First-principles data

Calculations on CoPt3Cu2 [P3m1] (-1.5% biaxial strain in the (11-20) plane) with DFT-PBEsol yield a density of states within about 0.2 eV of the Fermi energy of 0.740 states/eV per atom, a degree of spin polarisation around E$_F$ of -39.68 %, a largest local magnetic moment (spin contribution) of 1.813 Bohr magnetons, a ΔE vs. the undeformed cell of 8.089 meV/atom and a half-trace of the in-plane stress tensor (compression negative) of -6.322 GPa.
Calculations on Zn$_5$CdS$_6$ [P3m1] with DFT-PBE yield a lattice constant a of 3.894 Å, a c of 19.23 Å, a ρ of 4.153 g/cc and an average distance from each atom to its closest neighbor of 2.368 Å.